DFT results

Q: What does PBEsol give for the band of the O-H stretch of OH bonded to Si (one mode per cell) at the reacting site after the step O-SiMe3* + SiH2Cl2 → O-SiH2Cl* + SiMe3Cl (earlier: SiMe3(NMe2) binds at O-H and loses NMe2 as HNMe2) on alpha-cristobalite SiO2 (101) surface carrying 4.9 × 10¹⁴ single silanols/cm² (1.6 nm² cell) (remark: such values missed their lab check in r2SCAN+rVV10; the product may have lower forms)?
A: The harmonic normal-mode frequency is 3723 1/cm.

Q: What does RPBE ΔSCF on r2SCAN+rVV10 geometries give for an O atom (bonded to C; one of 2 alike) of intact adsorbed RuCpEt(CO)2 on uncovered (111) face of copper (coverage 1.14 per nm²) (remark: not checked against measurements)?
A: The core-level O 1s binding-energy shift (relative to O bonded to C in gaseous RuCpEt(CO)2, after adding the adsorbate-free surface's work function) is -2.36 eV.

Task: estimate the r2SCAN+rVV10 result for an N atom (bonded to H and 2 C; donating an H bond to O) of intact adsorbed pyrrole on hydroxylated monoclinic ZrO2(-111) surface (4.5 bridging OH/nm²) (coverage 0.75 per nm²).
Answer: N-H bond distance 1.02 Å, minimum N–C bond length 1.36 Å, N-C bond length (max) 1.37 Å, donated H-bond length (H···O) 1.85 Å and perpendicular height above the outermost heavy atom of the adsorbate-free substrate 1.4 Å

Task: estimate the HSE06 result for S interstitial migration in ZnO (zinc oxide) (path: the lowest for long-range travel, charge 0) (remark: a rival form or path lies close; not checked against measurements).
Answer: migration volume (positive if pressure raises the barrier) -0.2 Å³, rate of change of the diffusion barrier with equibiaxial tensile strain in the (001) plane -23 meV/%, (∂Em/∂ε)_min over orientations, uniaxial stress along [100], tension positive -29 meV/% and maximum strain derivative of the migration barrier over orientations, uniaxial stress along [100] (tensile strain positive) 39 meV/%

Q: What does PBEsol on HSE06 geometries give for the S–Sr complex (S_O–Sr_Hf) in baddeleyite-type hafnium oxide (charge +1, spin 1/2, on the O site with 3 Hf at a mean 2.08 Å, about C1 symmetry, nucleus: Hf with 6 O at 2.02 to 2.21 Å and 1 S at 2.49 Å, 2.49 Å from the atom with the most spin) (remark: this charge is never the stable one)?
A: The spin density integrated over the atom's Voronoi cell is 0.006 electrons.

Task: estimate the r2SCAN result for a Ga atom (bonded to 5 O; 3.79 Å from the defect) at interstitial H (charge -1; as a hydroxyl; nearest metals Ga at 2.4 Å, Ga at 2.5 Å, Zn at 2.8 Å, Ga at 2.9 Å and Ga at 3.0 Å) in amorphous GaZnO_x (Ga/Zn = 5/1) (remark: such values missed their lab check; a learned potential made the glass; metals trap two of the electrons; includes a lasting rearrangement of the glass).
Answer: ⁷¹Ga NMR quadrupolar coupling parameter C_Q 18.6 MHz and quadrupole asymmetry parameter η 0.77

Q: What does B2GP-PLYP-D3(BJ)//ωB97X-D3(BJ) give for the gas-phase dissociative ionization e⁻ + Nb(SiMe3)Cl4 → Nb(SiMe3)Cl3⁺ + Cl + 2 e⁻ (remark: not checked against measurements; a ground state's spin is unsure)?
A: The 0 K thermochemical threshold energy is 10.50 eV.

Task: estimate the LAK on r2SCAN geometries result for an O atom (bonded to 1 Ga and 3 Zn; 3.99 Å from the defect) at an O vacancy holding one H (charge +1; as H on metal; the missing O was bonded to 1 Ga and 3 Zn; nearest metals Ga at 1.8 Å, Zn at 2.3 Å, Zn at 2.4 Å, Zn at 2.5 Å and Zn at 3.6 Å) in amorphous GaZnO_x (Ga/Zn = 1/2) (remark: such values missed their lab check; a learned potential made the glass; the sign means little, as η is near 1).
Answer: ¹⁷O quadrupole coupling constant (C_Q) -3.14 MHz

Q: What does ωB97M-V/C-PCM//B3LYP-D4 give for the reaction in which the OH⁻ anion, accompanied by the N(CH3)4⁺ cation, splits the Si–C bond of Si(OH)F2–CH3 (a cluster model of a low-permittivity organosilicate) in water (3 further explicit waters, etchant at 1 mol/L, its parts already together, associative path) (remark: this method missed its lab check)?
A: The overall free-energy barrier ΔG‡ (25 °C, largest climb from the reactants or any earlier minimum) is 145.6 kJ mol⁻¹ and the log10 of the pseudo-first-order Eyring rate constant per bond in s⁻¹ at 25 °C and 1 mol/L preassociated etchant is -12.7.

Q: What does r2SCAN+rVV10 give for the etch step (*Ge)SiH3 → *GeH + SiH2(g) (SiH2 leaving) on (111) surface of germanium with every outermost atom terminated by a single hydrogen atom (1.25 nm² cell)?
A: The shift in the out-of-plane dipole per cell relative to the pre-step surface (positive toward vacuum, after reaction and loss of any volatile product) is -0.01 e Å.

Task: estimate the r2SCAN+rVV10 result for Hf on Sb's site in orthorhombic Sb2Se3 [Pnma] (on the 4c site with 5 Se neighbours at a mean 2.84 Å).
Answer: net atomic charge of Hf from Bader analysis, defect charge state +1 2.09 e and net atomic charge of Hf from Bader analysis, defect charge state -1 2.06 e

Task: estimate the LDA + Kubo-Greenwood on PBEsol geometries result for random substitution of aluminum by antimony in Al3Sc (scandium trialuminide) [Pm-3m, no. 221] (12.0 per 100 lattice sites, or 16% of the Al sites, atoms at rest, averaged over directions).
Answer: residual (zero-temperature) resistivity 36.5 uOhm cm and ρ_res/c (c = defect concentration) 3.0 μΩ cm per % of sites

Task: estimate the PBEsol result for a step kink (step edge ∥ [1-11]) on the (110) surface of NiAl (nickel monoaluminide) [Pm-3m, no. 221] (unreconstructed, from the vicinal (10 7 -2) surface with kinks 11.6 Å apart and terraces 8.5 Å wide, the sort of kink that has 0.5 fewer Al atoms than the crystal and its terraces would have, for the Ni atom with 8 neighbours within 2.98 Å).
Answer: outward relaxation perpendicular to the vicinal surface relative to the bulk-terminated position -0.21 Å, average relative bond-length change Δd/d_bulk -3.4 % and centre of the occupied d band (εd − EF) -1.78 eV

Q: What does PBEsol on HSE06 geometries give for the Zr–O complex (Zr_La–O_i) in hexagonal lanthanum oxide [P-3m1, no. 164] (charge +2, spin 1/2, about C1 symmetry, nucleus: La with 7 O at 2.34 to 2.74 Å, 4.76 Å from the atom with the most spin)?
A: The spin density integrated over the atom's Voronoi cell is 0.004 electrons.

Task: estimate the PBEsol ΔSCF on HSE06 geometries result for a Ge atom (bonded to 3 Si at 2.40 to 2.48 Å; 2.0 Å from the defect's centre; 7.4 Å into the Si0.75Ge0.25 from the Si0.75Ge0.25/SiO2 interface at the channel's lower face) at a Si vacancy (charge -1; spin moment 1 μB; 7.3 Å into the Si0.75Ge0.25 from the Si0.75Ge0.25/SiO2 interface at the channel's upper face) in a stack of HfO2/SiO2 gate stack on Si0.75Ge0.25(001) biaxially strained to Si (remark: atoms' shifts narrowly missed their lab check; one small model of the interface; the alloy is an ordered stand-in).
Answer: initial-state term of the Ge 2p XPS chemical shift, measured from the mean peak position within the Si0.75Ge0.25 layer of the defect-free model -0.64 eV and screening contribution to the Ge 2p core-level shift, referenced to the average inside the Si0.75Ge0.25 without the defect -0.21 eV

Q: What does PBE0-D3(BJ) on r2SCAN+rVV10 geometries give for the reaction P-O + HCl → P-Cl + H-O of one molecule with one P-O bond in borophosphosilicate glass with three B and two P to 14 Si (modelled as Si28B6P4O75) (at one 1.56 Å bond picked for a low transition state, with the attacked P bonded to 4 O, and the leaving O to 1 P and 1 Si at an angle of 134° to the bond) (remark: the glass is a bond-switching model)?
A: The theoretical Eg(Γ) before the molecule arrives is 7.73 eV, the theoretical band gap Eg of the simulation cell (Γ point, pre-reactive complex) is 7.14 eV and the theoretical band gap Eg of the simulation cell (Γ point, product) is 7.68 eV.

Task: estimate the optB88-vdW//rev-vdW-DF2 result for the reaction Ti(N(CH3)2)4(g) + 1/2 Si2H6(g) → TiSi(s) + 4 CH3NCH2(g) + 7/2 H2(g) (remark: this method missed its lab check, putting depositions too far uphill).
Answer: ZPE-uncorrected reaction energy (electronic energies only) 5.08 eV, ΔG_rxn (200 °C, each gas at 1 bar) 0.55 eV, ΔG_rxn (300 °C, each gas at 1 bar) -0.24 eV and ΔG_rxn (400 °C, each gas at 1 bar) -1.04 eV

Task: estimate the HSE06 on r2SCAN geometries result for an O atom (bonded to 2 In and 1 Ga; to 1 In, 1 Ga and 1 Zn without the defect; 2.54 Å from the defect) at interstitial H (charge -1; as H on metal; nearest metals Ga at 1.6 Å, In at 2.1 Å, Zn at 2.9 Å, Zn at 3.4 Å and Zn at 3.4 Å) in amorphous In-Ga-Zn oxide (In:Ga:Zn = 1:2:1) (remark: such values missed their lab check; a learned potential made the glass; usually not the lowest form at this charge; includes a lasting rearrangement of the glass).
Answer: ¹⁷O quadrupole coupling constant (C_Q) 5.60 MHz

Q: What does HSE06 on r2SCAN+rVV10 geometries give for tetragonal (P42/nmc) ZrO2 with Y on 12.5% of the cation sites and compensating vacancies on 3.12% of the O sites (clamped to the polar phase's (111) plane at -2% biaxial strain, in its own lowest orientation, one quasi-random Zr28Y4O62 cell) (remark: the same calculation in r2SCAN+rVV10 missed its lab check)?
A: The energy relative to the antipolar Pbca film is -41.6 meV per formula unit.

Task: estimate the LAK on r2SCAN geometries result for an O atom (bonded to 4 Ga; 3.47 Å from the defect) at an O vacancy holding one H (charge +1; as H on metal; the missing O was bonded to 3 Ga; nearest metals Ga at 1.9 Å, Ga at 2.2 Å, Ga at 2.6 Å, Ga at 2.7 Å and Ga at 2.9 Å) in amorphous Ga2O3 (a-Ga2O3) (remark: such values missed their lab check; a learned potential made the glass).
Answer: ¹⁷O quadrupole coupling constant (C_Q) 2.30 MHz

Q: What does TASK give for tungsten substituting for indium near the interface of amorphous HfO2 on amorphous In3GaZn2O8 (0.7 Å into the amorphous In3GaZn2O8 from interface 2, at a site bonded to 6 O) (remark: one site in one model; one charge is only metastable; includes a wider rearrangement of the stack; not converged with the cell's size)?
A: The (+3/+2) charge transition level above the a-In3GaZn2O8 VBM is 3.29 eV.

Q: What does r2SCAN give for a Zn atom (bonded to 4 O; 2.40 Å from the defect) at interstitial H (charge +1; as a hydroxyl; nearest metals Zn at 2.4 Å, Zn at 2.5 Å, Zn at 2.5 Å, In at 2.6 Å and In at 3.0 Å) in a-InGaZnO (In:Ga:Zn = 2:1:2) (remark: such values missed their lab check; a learned potential made the glass; includes a lasting rearrangement of the glass)?
A: The ⁶⁷Zn C_Q is 20.5 MHz and the quadrupole asymmetry parameter η is 0.29.

Task: estimate the DD-RSH-CAM result for a Sn substitutional on In in ordered In0.25Al0.75P [P-43m, no. 215] (an ordered alloy) (remark: this charge state isn't settled).
Answer: nearest-neighbour Sn–P distance, charge state 0 2.50 Å and distance of the Sn atom from the lattice site, charge 0 0.04 Å

Task: estimate the rev-vdW-DF2//r2SCAN+rVV10 result for GaEt3 adsorbed on bare β-Si3N4(0001) (coverage 0.67 per nm², intact) (remark: not checked against measurements; partly dissociated, with a bond stretched by over 18%; the surface is metastable, as it has a lower form; at best metastable, as a reacted form is lower in r2SCAN+rVV10).
Answer: energy of adsorption, negative when adsorption is favorable -3.23 eV